First-principles data

| Crystal | Symmetry | Theory | Remark | Result |
|---|---|---|---|---|
| Ag6RhF12 | R-3, no. 148 | r2SCAN | - | spontaneous magnetization 0.13 T; spin polarisation P(EF) -100 % |
| Co3Rh2 | Immm, no. 71 | r2SCAN | - | average volume of cobalt atoms by Bader partitioning 10.6 Å3; average volume of rhodium atoms by Bader partitioning 15.1 Å3 |
| Ca3La3Ge4 | Amm2 | r2SCAN | - | mean Bader charge on calcium atoms 1.26 e; mean Bader charge on lanthanum atoms 0.98 e; mean Bader charge on germanium atoms -1.68 e |
| Cu2MgO4 | R3m | r2SCAN | - | plasma energy 0.88 eV; vF,rms 1.17 ×10⁵ m/s; bulk resistivity × electron mean free path 80.7 ×10⁻¹⁶ Ω m²; smallest principal plasma frequency 0.67 eV; ħω_p (max) 0.97 eV; ρ × λ (best axis) 67.1 ×10⁻¹⁶ Ω m² |
| Ti3Tc2Ag | P4/mmm, no. 123 | r2SCAN | - | interband ε2 averaged over 800–2500 nm 31 |
| Zr3PtN | Cmcm, no. 63 | r2SCAN | - | R(450 nm) 47 %; R(550 nm) 54 %; R(633 nm) 54 %; R(650 nm) 54 % |
| Sr2Mo2N5 | Pmm2, no. 25 | r2SCAN | - | volume-normalised absorption cross-section of a small spherical particle in water over 400–700 nm 8.5 μm²/μm³; volume-normalised absorption cross-section of a small spherical particle in water over 700–1350 nm 4.0 μm²/μm³ |
| GaAl2Sb3 | Cc | GW (G0W0@r²SCAN) | - | calculated smallest direct gap 1.75 eV; Z_VBM 0.78; renormalisation factor Z at the conduction-band minimum 0.78; calculated Eg^SOC 1.55 eV; calculated Eg^dir (with SOC) 1.55 eV |
| SrY2S3 | Immm, no. 71 | r2SCAN | - | ε2 at 0.5 eV excluding the intraband (Drude) term 5.7; ε2 at 0.75 eV excluding the intraband (Drude) term 19; ε2 at 1 eV excluding the intraband (Drude) term 7.4; ε2 at 1.25 eV excluding the intraband (Drude) term 2.7; ε2 at 1.5 eV excluding the intraband (Drude) term 1.5; ε2 at 2 eV excluding the intraband (Drude) term 0.90 |
| Mg6HfS8 | Fm-3m, no. 225 | r2SCAN | - | magnesium electric field gradient (Vzz) 0.048 ×10²¹ V/m²; magnesium electric field gradient (EFG) asymmetry parameter 0.50; magnitude of the Mg quadrupole coupling constant 0.232 MHz; max. NQR freq. (Mg) 0.067 MHz; hafnium electric field gradient (Vzz) 0.00 ×10²¹ V/m² |
| Sr2AuZn7 | P-4m2, no. 115 | r2SCAN | - | E_form -0.3 eV per atom |
| Ba2PbIrO6 | C2/m, no. 12 | r2SCAN | - | hole effective mass at 17 degrees from the crystallographic c direction 0.27 m₀; hole effective mass along the b axis 0.49 m₀; mh at 17° to the (100) plane normal 0.75 m₀ |
| Rb3Ag4Br9 | R-3m, no. 166 | r²SCAN+rVV10 | - | R(450 nm) 6 %; R(550 nm) 3 %; R(633 nm) 2 %; R(650 nm) 2 % |
| Bi3InTe4 | Pm, no. 6 | r²SCAN+rVV10 | - | number of 5p electrons per indium atom in filled states 1.7; number of 5s electrons per tellurium atom in filled states 1.8; centroid of the occupied Te 5s PDOS (EF = 0) -11.30 eV; number of 5p electrons per tellurium atom in filled states 4.3; centroid of the occupied Te 5p PDOS (EF = 0) -2.82 eV |
| CsLiFeCl4 | P-1, no. 2 | r²SCAN+U+rVV10 shifted to the HSE06 gap | - | refractive index in the long-wavelength limit 1.74; optical dielectric constant 3.03; real part of the complex refractive index at 589 nm 1.77; zero-frequency electronic birefringence Δn(0) 0.029; birefringence at 589 nm 0.035; Abbe number (νd) 38 |
| TiNi6Al5 | Immm, no. 71 | r2SCAN | - | B0 176 GPa |
| Sc3CrO6 | R-3, no. 148 | r²SCAN+U shifted to the HSE06 gap | - | optical absorption edge at 1 μm⁻¹ (direct transitions only) 5.03 eV; calculated absorption onset energy minus bandgap 0.24 eV; optical absorption edge at 10 μm⁻¹ (direct transitions only) 6.48 eV; linear absorption coefficient (direct transitions, 589 nm) 0.00 per μm; η_max of an ideal 0.5 μm thick solar cell (direct transitions only) 0.0 % |
| LaMgGa3 | I-4m2, no. 119 | r2SCAN | - | magnitude of the Mg quadrupole coupling constant 6.80 MHz; max. NQR freq. (Mg) 2.04 MHz |
| Fe4Co8AlSi3 | R-3m, no. 166 | r2SCAN | - | site-resolved magnetic moment (Al) -0.06 μB |
| CuP4S3Br | Cmce, no. 64 | HSE06 | - | calculated band gap Eg 2.7 eV |
| Ag3Zn | C2/m, no. 12 | r2SCAN | - | zinc electric field gradient (Vzz) -1.36 ×10²¹ V/m²; zinc electric field gradient (EFG) asymmetry parameter 0.15; magnitude of the Zn quadrupole coupling constant 4.00 MHz; max. NQR freq. (Zn) 1.19 MHz |
| Nb3P | I-4, no. 82 | r2SCAN | - | colour parameter L* 81; color coordinate a* 0.00; color parameter b* 2; chroma C* 2 |
| Rb2K2CdAs2 | R-3m, no. 166 | r²SCAN+rVV10 shifted to the HSE06 gap | - | calculated absorption onset energy minus bandgap 0.70 eV; optical absorption edge at 10 μm⁻¹ (direct transitions only) 2.52 eV; linear absorption coefficient (direct transitions, 589 nm) 3.4 per μm; η_max of an ideal 0.5 μm thick solar cell (direct transitions only) 15.9 % |
| PaNbO5 | P2221, no. 17 | r2SCAN | - | nearest-neighbour bond length d(Nb–O) 1.76 angstrom; nearest-neighbour bond length d(Pa–O) 2.07 angstrom |
| RbCaSbCl6 | P312 | r²SCAN with spin–orbit coupling | - | hole-band spin splitting 9 meV; conduction band spin-splitting energy 270 meV |
| CuNiFeF6 | P42nm, no. 102 | r²SCAN+U | - | nearest-neighbour bond length d(Cu–F) 1.95 angstrom; nearest-neighbour bond length d(Ni–F) 1.96 angstrom; nearest-neighbour bond length d(Fe–F) 1.98 angstrom |
| K2AuTaSe4 | Fddd, no. 70 | r²SCAN+rVV10 | - | calculated Eg^dir (with SOC) 2.03 eV |
| IrPdGe2 | Pmc21, no. 26 | r2SCAN | - | number of 5d electrons per iridium atom in filled states 8.1; centroid of the occupied Ir 5d PDOS (EF = 0) -3.30 eV; number of 4d electrons per palladium atom in filled states 9.2; centroid of the occupied Pd 4d PDOS (EF = 0) -3.88 eV; number of 4s electrons per germanium atom in filled states 1.4; centroid of the occupied Ge 4s PDOS (EF = 0) -9.23 eV |
| Sr4Ag3Ga | Pmm2, no. 25 | r2SCAN | - | shear modulus G 13.5 GPa; Young's modulus (Y) 35.3 GPa; ν 0.30; theoretical density 4.90 g/cm3; B 29.4 GPa; universal anisotropic index 0.80 |
| Ti3Ni3PdAs4 | Pm, no. 6 | r2SCAN | metallic, and in good metals electrons carry most of the heat | bulk/shear modulus ratio 2.28; longitudinal speed of sound 5.68 km/s; shear wave velocity 2.99 km/s; mean sound velocity vm 3.34 km/s; θD 403 K; minimum lattice thermal conductivity 1.1 W/(m·K) |
| hcp Tc | P63/mmc, no. 194 | r2SCAN | - | width of the hyperbolic frequency range 0.00 eV; interband ε2 averaged over 800–2500 nm 57 |
| LaNiAsO | P4/nmm, no. 129 | r2SCAN | - | E_form -2.0 eV per atom |